crystal, system, functional, remark, result
wurtzite AlN with Si on 8.33% of the cation sites and C on 8.33% of the anion sites, "stress-free, one quasi-random Al44Si4C4N44 cell", r2SCAN+rVV10, this method missed its lab check, electromechanical coupling factor kt² 6.7 %
CH₃C(CH₃)O* + O* → CH₃C(CH₂)O* + OH* on Cu(111), -, optB88-vdW//rev-vdW-DF2, the same calculation in rev-vdW-DF2 missed its lab check; a lower minimum lies just before the saddle, activation energy Ea (reference: reactants adsorbed separately) 0.13 eV
bare W(110) surface, "ordered monolayer of the thiol C11H24OS (R-SH → RS* + ½ H2, R = 11-hydroxyundecyl), 4.04 molecules/nm², 2 per cell", BEEF-vdW on rev-vdW-DF2 geometries, not checked against measurements, "ΔE_rxn per molecule (vs uncoated surface + gas, negative if favourable) -2.79 eV; bare-surface work function Φ0 5.07 eV"
gas-phase dissociative electron attachment e⁻ + YCl2(SMe) → YCl(SMe)⁻ + Cl, -, r2SCAN-D4//ωB97X-D3(BJ), not checked against measurements, thermodynamic threshold (T = 0 K) 4.35 eV
gas-phase dissociative ionization e⁻ + AlCl2(OEt) → AlCl2 + OEt⁺ (rearranged) + 2 e⁻, -, CCSD(T)//ωB97X-D3(BJ), not checked against measurements, thermodynamic threshold (T = 0 K) 11.25 eV
Mo(110) with half a monolayer of O adsorbed at three-fold hollows in a (2×1) pattern, "C atom (in C6H6, which has no bond to the surface; bonded to H and 2 C; one of 6 alike) of reacted (benzene)(1,3-cyclohexadiene)ruthenium (split into C6H8Ru (on Mo and O) and C6H6 (with no bond to the surface)), coverage 0.89 × 10¹⁴ cm⁻²", RPBE ΔSCF on r2SCAN+rVV10 geometries, "not checked against measurements; other products may be lower; a charge-transfer final state, so the main line may lie higher", "core-level C 1s binding-energy shift (relative to C bonded to H, 2 C and Ru in gaseous Ru(C6H6)(chd), 1.41, 1.42 and 2.21 Å from its heavy neighbours, after adding the adsorbate-free surface's work function) -1.20 eV"
one Cu adatom on the Ru(0001) surface biaxially compressed by 1.5%, -, r2SCAN+rVV10, this method missed its lab check on metal adatoms, adatom binding energy relative to the free atom (negative = bound) -3.618 eV
bare Ta(110) surface, "ordered monolayer of the phosphonic acid C18H39O3P (R-PO(OH)2 → RPO3H* + ½ H2, R = octadecyl), 5.21 molecules/nm², 2 per cell", rev-vdW-DF2, this kind of calculation missed its lab check; such tilts were far too large, average angle between the molecular tails and the surface normal 23 deg
amorphous In-Zn-O with In:Zn = 1:5, "O atom (bonded to 1 In and 3 Zn at 1.95 to 2.19 Å), pristine, quenched model 2", LAK on r2SCAN geometries, such values missed their lab check; a learned potential made the glass, NQCC C_Q for ¹⁷O -2.40 MHz
Ag_6 cluster on the clean MgO(100) surface, lowest-energy flat-lying configuration, r2SCAN+rVV10, -, shortest intracluster Ag–Ag distance 2.67 angstrom; distance to the nearest surface O atom 2.53 angstrom; total Bader charge of the cluster -0.31 e; net Hirshfeld spin moment of the cluster 0.0 μB; adhesion energy from a single-point free-cluster reference at the supported geometry (positive if bound) 2.40 eV
single Ta atom on free-standing monolayer 1H-MoS₂ with one S of the top layer substituted by O, -, rev-vdW-DF2 on r2SCAN+rVV10 geometries, not checked against measurements; a lower state that displaces an atom of the sheet isn't counted, "permeation barrier across the sheet, referenced to the lowest-energy site 2.79 eV"
CH₃Cl adsorbed on the Si-terminated NbSi₂(10-12) surface, -, RPBE//rev-vdW-DF2, the same calculation in rev-vdW-DF2 missed its lab check, "ΔE_ads (negative for stable adsorption) 0.14 eV; ΔE_form with CH₄, HCl and H₂ gases as the energy reference 1.08 eV"